According to r2SCAN, Ag11O16P3RuSc in P1 has a calculated electronic band gap of 0.87 eV.